At the DFT-PBEsol level, a neutral Ti-on-In antisite in TiCu9In2 (space group C2/m) (36-atom cell) shows a density of states within about 0.4 eV of the Fermi energy of 0.585 states/eV per atom.
According to DFT-HSE06, a (1 1 0)-oriented tetragonal HfZr2Zn3 surface (space group P4/mmm, No. 123) (11.6 Å thin film) has a work function of 4.16 eV.
According to DFT-PBEsol, Ag substituting for In (11-fold site) in CaPtIn5 (space group P4/mmm) (1 in 20) has a density of states within about 0.4 eV of the Fermi energy of 0.334 states/eV per atom.
At the rev-vdW-DF2 level, a (1 1 0)-oriented monoclinic TiMoSi4 surface (space group C2/m, No. 12) (10.1 Å thin film) shows a density of states within about 0.2 eV of the Fermi energy of 0.482 states/eV per atom.
At the PBEsol+SOC level, Na3Li3Zn2NiO6 (space group P31m) shows a net magnetization of 0.13 μB per atom.
According to DFT-r2SCAN, a (1 1 0)-oriented tetragonal Y5PdIn4 surface (space group P4/mmm, No. 123) (9.9 Å thin film) has a surface formation energy of 0.95 J/m^2.
At the DFT-r2SCAN level, a (0 0 1)-oriented monoclinic CaBi2O4 surface (space group C2/m, No. 12) (18.3 Å thin film) shows an ionization energy of 5.81 eV.
At the rVV10 level, a sheet of trigonal MnS2O6F2 (space group P-3, No. 147) (2-layer stack) shows a net magnetization of 0.45 μB per atom.